Calculated properties

When V_N in Hf3O3N2 (Cm) (Wyck. 2a, frac. coords. 0.16 0 0.51) is calculated with DD-RSH-CAM (remark: further charges may be stable), the transition level above valence band (+3/+2) is 2.15 eV, the transition level below conduction band (+3/+2) is 3.08 eV, the transition level above valence band (+2/+1) is 2.65 eV, the transition level below conduction band (+2/+1) is 2.58 eV, the transition level above valence band (+1/-1) is 4.48 eV and the transition level below conduction band (+1/-1) is 0.74 eV.